Calculated properties

| Formula | Symmetry | Case | Theory | Remark | Result |
|---|---|---|---|---|---|
| the gas-phase oxidative addition Ru(PhEt) + PH3 → RuH(PhEt)(PH2) | - | PhEt: ethylbenzene | PW6B95-D3(BJ)//ωB97X-D3(BJ) (ωB97X-V for some structures) | the same calculation in ωB97M-V missed its lab check on activation energies | activation enthalpy ΔH‡ at 298 K for the singlet pathway from isolated reactants -116.4 kJ/mol |
| an O vacancy with added H near the interface of SiO2 on relaxed Si0.5Ge0.5(001) | - | 0.0 Å into the amorphous SiO2 from interface 1 | DFT-r2SCAN | one site in one model; shallow levels aren't counted | stable defect charge at EF − EV = 0, with EV that of Si₀.₅Ge₀.₅ 1 e; stable charge state at the CBM of Si₀.₅Ge₀.₅ -1 e |
| quartz (SiO₂) | P3₂21 | Zr substitutional on Si paired with interstitial O (Zr_Si–Oᵢ), charge -1, spin 1/2, about C1 symmetry, nucleus: Si with 5 O at 1.66 to 1.79 Å, 1.79 Å from the atom with the most spin | DD-PBE0 on HSE06 geometries | - | N↑ − N↓ in the atom's Voronoi cell -0.016 electrons |
| HfO₂ in the tetragonal P42/nmc phase with 6.25% lanthanum and 6.25% phosphorus substitution on the cation sublattice | - | fully relaxed, single Hf₂₈La₂P₂O₆₄ SQS | r²SCAN+rVV10 | the tetragonal cell is distorted, and is tetragonal only on average | mean Bader charge on La atoms 2.17 e; mean Bader charge on Hf atoms 2.73 e; mean Bader charge on P atoms 3.88 e; mean Bader charge on O atoms -1.39 e |
| paratellurite (TeO₂) | - | Cl at an interstitial site (Clᵢ) | DFT-HSE06 | this charge state isn't settled | closest chlorine–oxygen distance, charge state +3 1.65 angstrom |
| amorphous gallium-zinc oxide (1:5 Ga:Zn) | - | O atom (neighbours Zn at 1.82 Å (which has 3 O), Zn at 1.94 Å (4 O), Zn at 1.94 Å (4 O); 3.07 Å from the defect) at an O vacancy with one H 2.4 Å away (charge 0; as H on metal; the missing O was bonded to 1 Ga and 3 Zn; the metals nearest to the vacant site are Ga at 1.7 Å, Zn at 2.1 Å, Zn at 2.1 Å, Zn at 2.5 Å and Ga at 3.2 Å) | DFT-r2SCAN | a learned potential made the glass; this form is never the stable one in HSE06 | l = 0 component of the spin population in the atom's PAW augmentation sphere 0.004 electrons; l = 1 projected spin population in the atom's PAW augmentation sphere 0.050 electrons |
| vapour-phase ligand metathesis SiH(N(CH₃)₂)3 + Zn(C₂H₅)₂ → Si(CH₂CH₃)(N(CH₃)₂)3 + ZnH(C₂H₅) | - | - | ωB97M-V//ωB97X-D3(BJ) | not checked against measurements | activation enthalpy ΔH‡ at 298 K for the singlet pathway from isolated reactants 94.6 kJ/mol |
| w-AlN | - | W substitutional on Al (WAl), q = +2, S = 1/2, no electron-phonon scattering, orientational average | PBEsol (partly with r²SCAN force constants) + T-matrix and Boltzmann transport | the same calculation in r2SCAN missed its lab check on dopants that give free carriers; the defect's scattering is probably a little low; leaves out scattering by the defect's spin or reorientation; from a small supercell, whose images affect the defect strongly; the force constants are rough; sensitive to a small gap between the defect's levels | number density of defects degrading the 300 K lattice thermal conductivity by 10% 1.3e+18 per cm³; number density of defects degrading the 300 K lattice thermal conductivity by 50% 2.7e+19 per cm³ |
| amorphous multicomponent oxide with In, Ga and Zn cations in a mole ratio of 2:3:1 | - | Ga atom (with a share of the trapped electrons; neighbours O at 1.82, 1.88 and 1.94 Å; nearest metal Zn at 2.45 Å; 1.28 Å from the defect) at an O vacancy (charge 0; the missing O was bonded to 1 In, 1 Ga and 2 Zn; nearest metals Ga at 1.3 Å, Zn at 1.8 Å, Zn at 1.9 Å, In at 2.4 Å and In at 3.3 Å) | LAK ΔSCF on r²SCAN geometries | not checked against measurements; a learned potential made the glass | XPS chemical shift ΔEb of the Ga 2p level relative to its mean in the defect-free film -0.29 eV |
| one F atom replacing one O atom in amorphous In-Zn oxide (In:Zn atomic ratio 1:5) | - | - | DD-PBE0 | a learned potential made the glass; not checked against measurements; some of its traps are shallow in r2SCAN, and may ionise in a larger cell | site-to-site variation (standard deviation) of the +1/-1 defect level 0.32 eV |
| AlN:Li,Hf (4.17 and 8.33 cat%, respectively), layered hexagonal structure with the layers fixed flat | - | fully relaxed, single Al₄₂Hf₄Li₂N₄₈ SQS | r²SCAN+rVV10 | - | effective coordination number of N 4.6; average bond distance of N to its bonded neighbors 1.964 angstrom |
| sublimation Ga2(C7H10F6NO2)2(Me)4(s) → Ga2(C7H10F6NO2)2(Me)4(g) (C7H10F6NO2 has SMILES COCCNCC([O-])(C(F)(F)F)C(F)(F)F) | - | molecular solid, P21/c, 2 f.u. per primitive cell, assumed isostructural with the indium analogue | PBE0-D4//rev-vdW-DF2 | the same calculation in rev-vdW-DF2 missed its lab check on differences between like compounds; the molecule's bonds changed as the crystal relaxed, so its structure may be wrong; the molecule's bonding changes as it leaves the crystal | enthalpy change on sublimation at 298 K 139.6 kJ/mol |
| hydrolytic cleavage of the zinc–selenium bond of the ZnSe model compound Zn(OH)(H₂O)₂-SeH by H₃O⁺ in aqueous acid | - | 1 M etchant, +3 explicit H2O, hydrolytic cleavage | ωB97M-V/SMD//B3LYP-D4 | this method missed its lab check; the change with temperature is unreliable; the metal has fewer neighbors than in many solids, so may react far more easily than its film; the metal may hold too few waters; ωB97M-V's barriers on metals are below measured ones | maximum Gibbs energy rise from the reactants or any minimum to a later transition state at 80 °C 46.4 kJ/mol; base-10 logarithm of the per-bond Eyring rate in s⁻¹ at 80 °C and an etchant concentration of 1 mol L⁻¹ 6.0; maximum Gibbs energy rise from the reactants or any minimum to a later transition state at 160 °C 46.5 kJ/mol; base-10 logarithm of the per-bond Eyring rate in s⁻¹ at 160 °C and an etchant concentration of 1 mol L⁻¹ 7.4 |
| orthorhombic IrSi | Pnma | chlorine trapped by the iridium vacancy | PBEsol on rescaled r²SCAN geometries | not checked against measurements; the small cell strains the interstitial, raising its energy | log10 of the vacancy concentration per host atom required to trap 50% of the Cl at 100 °C -44.9; log10 of the vacancy concentration per host atom required to trap 50% of the Cl at 400 °C -24.9; log10 of the vacancy concentration per host atom required to trap 50% of the Cl at 800 °C -15.6 |
| [TiCl₂(OH)(H₂O)₃](aq) | - | octahedral structure, 2S + 1 = 2 | ωB97M-V/SMD//B3LYP-D4 with no outer waters | - | highest occupied MO energy -8.154 eV; lowest virtual orbital energy εL (possibly a diffuse state) 0.504 eV; implicit solvation energy -139.2 kJ/mol; dipole magnitude 8.20 D |
| 3C-GaP | - | Ti substitutional on Ga (TiGa), μ_tot(q = +1) = 0 μB, μ_tot(q = 0) = 1 μB | DFT-r2SCAN | such values missed their lab check | ΔE_rel at q = +1, initial geometry q = 0 0.12 eV; mean number of phonons emitted (Huang–Rhys factor) on relaxing in charge state +1 from the charge 0 geometry 4.1; effective phonon energy at charge +1, +1/0 configuration coordinate 26 meV; ΔE_rel at q = 0, initial geometry q = +1 0.12 eV; mean number of phonons emitted (Huang–Rhys factor) on relaxing in charge state 0 from the charge +1 geometry 4.0; effective phonon energy at charge 0, +1/0 configuration coordinate 26 meV |
| bare (0001) surface of α-Al₂O₃ | - | Cl atom (in BCl2; bonded to B, and to Al of the surface) of the adsorbed product of the step BCl3 → BCl2* + Cl*, 0.73 nm⁻² coverage | HSE06 ΔSCF on r²SCAN+rVV10 geometries | not checked against measurements; the product may have lower forms | EB(Cl 2p3/2) − EB(Cl 2p3/2, Cl bonded to B in BCl₃ gas) 0.12 eV |
| amorphous gallium-zinc oxide (1:2 Ga:Zn) | - | O atom (bonded to 1 Ga and 2 Zn; 3.83 Å from the defect) at interstitial H (charge -1; as a hydroxyl; nearest metals Ga at 2.4 Å, Ga at 2.5 Å, Zn at 2.8 Å, Ga at 2.8 Å and Zn at 3.3 Å) | LAK on r²SCAN geometries | such values missed their lab check; a learned potential made the glass; it may ionize in a larger cell; metals trap two of the electrons, and in HSE06 such forms are almost never as stable as charge +1; includes a lasting rearrangement of the glass | ¹⁷O quadrupole coupling constant (C_Q) 5.02 MHz |
| hexagonal wurtzite Al₀.₆₇Sc₀.₃₃N(0001) slab between the Ti-terminated (111) surfaces of two TiN electrodes shorted together | - | 8 cation planes thick, ordered alloy with zigzag chains of the rarer cation, rock-salt TiN strained to fit the film, single domain, with Y in place of all the outermost cations at its top interface, at the top electrode | PBEsol with a finer k-mesh on r²SCAN+rVV10 geometries | the same calculation in r2SCAN+rVV10 missed its lab check; the electrode is strained by up to 5.6%; an interface reacted; carriers spilled into the film in r2SCAN+rVV10, so barriers and fields reflect a pinned band edge, not the interface; includes any change in the interface's bonding | change in electron barrier height on polarisation reversal (pointing away from the electrode minus towards it) -1.54 eV |
| amorphous In-Ga oxide (In:Ga = 1:5) | - | O atom (bonded to 3 Ga; 2.53 Å from the defect) at an O vacancy holding two H (charge 0; as two H on metals; the missing O was bonded to 3 Ga; nearest metals Ga at 2.0 Å, Ga at 2.1 Å, Ga at 2.5 Å, Ga at 3.4 Å and In at 3.5 Å) | LAK on r²SCAN geometries | such values missed their lab check; a learned potential made the glass | ¹⁷O quadrupole coupling constant (C_Q) 5.85 MHz |
| reaction Ir(hfac)(CO)2* → Ir(hfac)(CO)* + CO* on Ir(100) | - | hfac: hexafluoroacetylacetonate | harmonic transition-state theory on optB88-vdW//rev-vdW-DF2 | the same calculation in rev-vdW-DF2 missed its lab check on barriers; the barrier may be too low, as DFT didn't follow the whole path; it probably has a faster way to split | log10(k1/s⁻¹), forward step, T = 200 °C 11.4; log10(k1/s⁻¹), forward step, T = 300 °C 11.7; log10(k1/s⁻¹), forward step, T = 400 °C 11.8; common logarithm of the reaction probability per molecule striking the surface from the gas at 300 °C 0.0 |
| anatase TiO₂ | I4₁/amd | Co substitutional on Ti (CoTi), charge +1, spin 1, about Cs symmetry, nucleus: O with 1 Co at 1.85 Å and 2 Ti at 1.97 Å, 1.85 Å from the atom with the most spin | r²SCAN on HSE06 geometries | a lower, rearranged state exists | e²qQ/h for ¹⁷O -5.39 MHz; N↑ − N↓ in the atom's Voronoi cell 0.056 electrons |
| interstitial B at the coincidence interface of Al-terminated θ-CuAl2(001) with Ti(0001) | - | 1.08 nm² of interface per solute atom, supercell with 3:15 surface cells, rotation angle 15°, in-plane strains in Ti of 0.1% and -3.6% | RPBE | the same calculation in r2SCAN missed its lab check; an idealized interface, with no sites tried inside the Ti; the partner has distorted; may depend strongly on the coverage; the interface was relaxed in a higher electronic state; a lower, rearranged form isn't counted; the conductor would break within itself first; the fracture surfaces are metastable | Rice-Wang strengthening energy per solute atom (positive = strengthening, negative = embrittling), solute remaining on the CuAl₂ surface 1.98 eV |
| free-standing (001)-cut membrane of rutile-structured GeO₂ (P42/mnm) comprising 10 cationic layers | - | (2×2) surface cell of 78 Å², 4 HF adsorbed per side | PBEsol on r²SCAN+rVV10 geometries | not checked against measurements; sensitive to the arrangement of H | absolute vacuum-level difference between the two surfaces 0.00 eV |
| Y-O bond breaking by aqueous H₂O₂ in the Y(OH)₂(H₂O)-OSi(OH)₃ cluster model of Y silicate without splitting the etchant's O-O bond | - | extra explicit waters: 3, etchant: 1 M, path: new group binds to the metal first | r²SCAN-D4/SMD//B3LYP-D4 | this method missed its lab check; the metal has fewer neighbors than in many solids, so may react far more easily than its film; the metal may hold too few waters; ωB97M-V's barriers on metals are below measured ones; forms with a further bridge, which can be much lower, were left out | maximum Gibbs energy rise from the reactants or any minimum to a later transition state at 25 °C 30.6 kJ/mol; base-10 logarithm of the per-bond Eyring rate in s⁻¹ at 25 °C and an etchant concentration of 1 mol L⁻¹ 7.4 |
| pristine (0001) facet of Re | - | ordered monolayer of the carboxylic acid C11H5F17O2 (R-COOH → RCOO* + ½ H2, R = 1H,1H,2H,2H-perfluorodecyl) | rev-vdW-DF2 | not checked against measurements; a small difference, which magnifies errors | reaction energy per additional molecule as coverage goes from 2.54 to 3.05 nm⁻² (negative if favourable) -2.3 eV; reaction energy per additional molecule as coverage goes from 3.05 to 3.81 nm⁻² (negative if favourable) -1.9 eV |
| clean Ge(001)-2×1, strained by −3.0% in its plane | - | neutral Se atom on Ge's site, 1.20 nm² cell | r²SCAN+rVV10 | includes a rearrangement of the surface | average Se bond length to host neighbours, layer 4 (under a dimer row) 2.59 angstrom |
| thermal ALD of ScSi on Sc/Si-terminated ScSi(010) (axes c < a < b) from Sc(acac)3, then SiCl4, then H2 | - | doses: 10 Pa for 2 s then 100 Pa for 10 s then 100 Pa for 10 s, with 5 s purges, acac: acetylacetonate | a mean-field microkinetic model on r²SCAN+rVV10//rev-vdW-DF2 (worse than guessing on published processes) | this model missed its lab check; the model has no silicide that is richer in Si; the precursor already loosens a ligand as it lands; the model has no sink for the precursor's carbon, so any that stays limits growth; some by-products' volatility is assumed; saturation is unsure, as dense layers rebuild the surface; no growth of ScSi, with solid C favoured; that may be false, as this functional puts deposition too far uphill | net Sc deposition per ALD cycle at 100 °C 0.00 atoms/nm²; net Sc deposition per ALD cycle at 200 °C 0.00 atoms/nm²; net Sc deposition per ALD cycle at 300 °C 0.00 atoms/nm² |
| SiO₂ on (001) silicon | - | Si dangling bond (backed by three Si, a centre of the Pb family) near the interface, 0.9 Å into the Si from interface 1, total charge 0, reaction: Si-F + H2O → Si-OH + HF | RPBE + transition-state theory with a kT/h prefactor | one path at one site in one model; the reactants have a lower arrangement; not checked against measurements | log₁₀ of the forward reaction rate (s⁻¹) including zero-point energy at 125 °C 5.1; log₁₀ of the forward reaction rate (s⁻¹) including zero-point energy at 400 °C 8.5 |
| gas-phase dissociation NbF5(py)⁺ → NbF5⁺ + pyridine | - | py: pyridine | ωB97M-V//ωB97X-D3(BJ) | not checked against measurements | dissociation energy D_0 4.35 eV |
| amorphous In-Ga-Zn oxide (In:Ga:Zn = 3:1:1) | - | Zn atom (neighbours O at 1.92, 1.98 and 1.99 Å; H at 1.63 Å; nearest metal In at 3.15 Å; 1.63 Å from the defect) at interstitial H (charge -1; as H on metal; nearest metals Zn at 1.6 Å, In at 1.9 Å, In at 2.3 Å, Zn at 3.0 Å and Zn at 3.5 Å) | DFT-r2SCAN | such values missed their lab check; a learned potential made the glass; usually not the lowest form at this charge | C_Q (e²qQ/h) of ⁶⁷Zn 17.2 MHz; quadrupolar asymmetry 0.51 |
| O₃ adsorbed on the clean Ag(111) surface | - | adsorbed without dissociation, 0.87/nm² | r²SCAN+rVV10 | - | d_min(O_ads-Ag_surf) 2.20 angstrom; maximum change in O–O bond length upon adsorption 0.133 angstrom |